Simulation summary

When Ti2SiGeN4O2 (P1) (-1% biaxial strain in the (001) plane) is calculated with MACE-MPA-0 (machine-learned potential), the ΔE vs. the undeformed cell is 1.100 meV/atom and the mean biaxial stress (tension positive) is -1.143 GPa.

When Hg2SSe (P-4m2, No. 115) (+1% equibiaxial strain in (001)) is calculated with PBEsol+D3, the ΔE vs. the undeformed cell is 0.500 meV/atom and the mean biaxial stress (tension positive) is 0.335 GPa.